{"formula": "CoPdSb6", "sg": "C2/m", "xc": "r2SCAN+rVV10", "average Bader volume per Co atom [Å³]": 13.8, "average Bader volume per Pd atom [Å³]": 19.9, "average Bader volume per Sb atom [Å³]": 27.1}
{"formula": "Ag3In4Sr2Zn", "sg": "P-4m2, #115", "xc": "r2SCAN", "ε_2^inter(0.5 eV)": 69, "ε_2^inter(0.75 eV)": 37, "ε_2^inter(1 eV)": 27, "ε_2^inter(1.25 eV)": 21, "ε_2^inter(1.5 eV)": 22, "ε_2^inter(2 eV)": 13}
{"formula": "Mn2TiV", "sg": "Fm-3m, #225", "xc": "r2SCAN", "mean atomic volume [Å^3/atom]": 13.1}
{"formula": "Al10Ba3GeO20", "sg": "C2/m, #12", "xc": "r2SCAN", "occupation n_4p per Ge atom": 1.0, "Ge 4p-band center vs. VBM (occupied states) [eV]": -4.26, "occupation n_2p per O atom": 5.2, "O 2p-band center vs. VBM (occupied states) [eV]": -2.18}